r2SCAN+rVV10 predicts that a free-standing (110) film of 8 cation layers cut from polar orthorhombic (Pca21) ZrO2 (polar axis c, with 3 HF taken up on each face per 37 Å² cell) (remark: not checked against measurements) has a mean bond distance from surface OH to its 3 neighbouring cations of 2.29 angstrom, an average Bader charge per surface OH group with 3 cation neighbors of -0.68 e, a mean surface M–(μ_1-H2O) distance of 2.25 angstrom and a mean Bader charge of surface μ_1-H2O of 0.05 e.